According to HSE06, an Ag interstitial in low quartz (SiO$_{2}$) (charge 0, spin 1/2, about C2 symmetry, nucleus: O with 2 Si at 1.62 to 1.63 Å, 2.96 Å from the atom with the most spin, mean of 2 alike) (remark: this charge is never the stable one) has an isotropic ¹⁷O hyperfine constant A$_{iso}$ of -13.1 MHz, an A$_{dip}$(¹⁷O) (A∥ = A$_{iso}$ + 2A_dip) of -0.79 MHz, an e²qQ/h for ¹⁷O of -5.33 MHz, an asymmetry parameter η of 0.35, a ∫(ρ↑ − ρ↓) dV over the atom's Voronoi cell of 0.012 electrons and a s-projected spin magnetization within the atom's PAW sphere of 0.001 electrons.